Task: estimate the HSE result for orthorhombic Mg5(BO3)3F in Pnma.
Answer: calculated band gap Eg 7.27 eV

Q: What does r2SCAN+U give for tetragonal BaYNiO4 in P4/nmm (remark: the magnetic order is undecided)?
A: The maximum on-site magnetic moment is 1.25 μ_B, the magnetisation μ0M is 0.12 T, the spin polarization ratio at the Fermi energy (absolute value) is 88 % and the energy change from FM to the most stable non-FM ordering is 3 meV per magnetic atom.

Q: What does r2SCAN+U give for MgFe8Ga2TiO16 in I-42d?
A: The maximum on-site magnetic moment is 3.97 μ_B, the magnetisation μ0M is 0.00 T and the energy change from FM to the most stable non-FM ordering is -12.2 meV per magnetic atom.

Task: estimate the r²SCAN result for monoclinic Zn2PN3 in Cc.
Answer: rigidity modulus 104 GPa and E-modulus 264 GPa

Task: estimate the r²SCAN result for L12-ordered CoNi3.
Answer: maximum on-site magnetic moment 1.95 μ_B, magnetisation μ0M 1.12 T, spin polarization ratio at the Fermi energy (absolute value) 77 % and energy change from FM to the most stable non-FM ordering 69 meV per magnetic atom
In the lab, Co0.25Ni0.75 (alloy, Fm-3m) shows a saturation moment per atom of 0.89 μB. In the lab, CoNi3 (Fm-3m) shows an ordered moment of 1.9 μB (for Co, neutron diffraction).

Task: estimate the r²SCAN result for rhombohedral Ti3Mo in R-3m.
Answer: density ρ 6.01 g/cc, E_coh per atom 4.93 eV per atom and density of states at the Fermi level 1.247 per eV per atom

Task: estimate the PBEsol+DMFT at 600 K with a fixed double counting, paramagnetic result for cubic Ti3VMn2C in F-43m.
Answer: band gap of the paramagnetic state from DMFT 0.0 eV, DMFT mass enhancement 1.67, Sommerfeld coefficient γ per formula unit from DMFT 24.0 mJ/(mol K²), max. local √⟨m_z²⟩ (DMFT) 2.56 μ_B and largest long-lived local moment of the paramagnet along a single axis from dynamical mean-field theory 1.48 μ_B

Task: estimate the r²SCAN result for tetragonal Mn5Al2Si3 in P4/mmm.
Answer: density ρ 4.90 g/cc, formation energy ΔEcp relative to the most competing phases 247 meV/atom, E_coh per atom 3.83 eV per atom and density of states at the Fermi level 0.50 per eV per atom

Q: What does r2SCAN+rVV10 give for monoclinic RhNbF8 in C2/m?
A: The atomic volume is 12.3 Å3/atom.

Task: estimate the r²SCAN result for orthorhombic Ti5Co2B12 in Immm.
Answer: K0 271 GPa

Task: estimate the r²SCAN result for orthorhombic Cu3O4 in Pnnm.
Answer: formation energy per atom -0.62 eV per atom

Q: What does r2SCAN+rVV10 give for orthorhombic FeCoRhSbAs4 in Cmc21?
A: The maximum on-site magnetic moment is 2.37 μ_B, the magnetisation μ0M is 0.00 T, the spin polarization ratio at the Fermi energy (absolute value) is 0.00 % and the energy change from FM to the most stable non-FM ordering is -69 meV per magnetic atom.